DFT results

[PBEsol] W2ZnCdO8 (space group #3): lowest zone-center optical phonon frequency (negative if imaginary) = 72.43 cm^-1